DFT results

| Compound | Symmetry | Functional | Result | experiment |
|---|---|---|---|---|
| Ca4La2As3O2 | I4/mmm | r2SCAN meta-GGA | shear modulus μ 42.0 GPa; Young's modulus of elasticity 105 GPa; negative ratio of transverse to axial strain 0.25; crystal density 4.54 g/cm3; bulk modulus (K) 68.8 GPa; universal anisotropy index A^U 0.43 | - |
| Fr4HfTe4 | I-42m | r2SCAN+rVV10 | electron effective mass in the ab plane 1.0 m0; electron mass parallel to the c-axis 1.1 m0 | - |
| TeSeO4 | Pmmn | r2SCAN+rVV10 | crystal density 4.84 g/cm3 | TeSeO4 (Cc): density 4.927 g/cm³ (X-ray diffraction) |
| KNaCeF6 | P-3 | r2SCAN meta-GGA | V_zz(K) -0.75 ×10²¹ V/m²; EFG asymmetry parameter η at the K site 0.00; K quadrupolar coupling constant C_Q (absolute value) 1.09 MHz; highest K NQR frequency 0.544 MHz; V_zz(Na) 1.66 ×10²¹ V/m²; EFG asymmetry parameter η at the Na site 0.00 | - |
| SrAg2In2 | Pnma | r2SCAN meta-GGA | average Bader charge of Sr 1.42 e; average Bader charge of Ag -0.69 e; average Bader charge of In -0.02 e | - |
| Rb3MnO4 | C2 | r2SCAN+U | local magnetic moment on Mn 1.56 μB | - |
| C5H3AgO3 | P21/c | r2SCAN+rVV10 | formation enthalpy -0.36 eV/atom | - |
| K2Fe2O(C2O4)2Cl2·4H2O | Fdd2 | r2SCAN+U+rVV10 | V_zz(K) 1.56 ×10²¹ V/m²; EFG asymmetry parameter η at the K site 0.95; K quadrupolar coupling constant C_Q (absolute value) 2.28 MHz; highest K NQR frequency 1.30 MHz; V_zz(Fe) -8.15 ×10²¹ V/m²; EFG asymmetry parameter η at the Fe site 0.30 | - |
| Ca4Rh7Bi6 | Im-3m | r2SCAN meta-GGA | absorptive part of the interband relative permittivity at 3 eV 7.6; absorptive part of the interband relative permittivity at 5 eV 7.7 | - |
| CaMn2Cl6 | C2/m | r2SCAN+U+rVV10 | conduction-band density-of-states effective mass 1.7 m0; N_c at room temperature 5.7e+19 per cm³; splitting between the lowest CB and the next like-spin CB 0.18 eV; energy separation to the opposite-spin conduction band minimum 0.26 eV; m_h 2.3 m0; hole DOS mass m_dh 4.5 m0 | - |
| Ba2Pt6GaAs | R-3m | r2SCAN meta-GGA | cell volume per atom 21.9 Å³ per atom | - |
| RbKSnO3 | C2/c | r2SCAN meta-GGA | hole effective mass along the c axis 1.7 m0; m_h* normal to the bc plane 22 m0; m*_h,b 34 m0 | - |
| TaMnRu2 | P4/mmm | r2SCAN meta-GGA | ω_p 3.19 eV; rms electron group velocity at E_F 3.65 ×10⁵ m/s; product of resistivity and mean free path 20.1 ×10⁻¹⁶ Ω m²; ω_p,min 3.13 eV; maximum plasma frequency 3.30 eV; ρλ product along the best axis 19.6 ×10⁻¹⁶ Ω m² | - |
| Sr2Pt3InGa4 | P-4m2 | r2SCAN meta-GGA | Re(ε) at 633 nm -9.6; imaginary permittivity ε″ at 633 nm 15 | - |
| CaY5Au6 | Cmmm | r2SCAN meta-GGA | V_zz(Ca) -0.22 ×10²¹ V/m²; EFG asymmetry parameter η at the Ca site 0.56; Ca quadrupolar coupling constant C_Q (absolute value) 0.220 MHz; highest Ca NQR frequency 0.046 MHz | - |
| CaYNi8C2 | P6/mmm | r2SCAN meta-GGA | C11 236 GPa; C12 148 GPa; C13 102 GPa; C33 335 GPa; C44 61.0 GPa | - |